Calculated properties

AlGaGeN4Zn (Pc) was studied in Boltzmann transport at a constant relaxation time (r²SCAN's bands fitted to HSE06's, with spin-orbit coupling), where its n-type power factor anisotropy at 600 K (best-axis peak over worst-axis value at the same doping) equals 1.1, its ratio of the maximum p-type power factor along the best axis to the worst-axis power factor at the same carrier concentration and 600 K equals 1.4 and its Nv*K* (p = 10²¹ cm⁻³, T = 600 K) equals 2.4. Al2GeN4Zn (I-4) (temperature: 600, doping: 21) was studied in DFT (r2SCAN), where its n-type power factor anisotropy at 600 K (best-axis peak over worst-axis value at the same doping) equals 1.1, its Nv*K* (p = 10²¹ cm⁻³, T = 600 K) equals 7.0 and its ratio of the maximum p-type power factor along the best axis to the worst-axis power factor at the same carrier concentration and 600 K equals 2.5.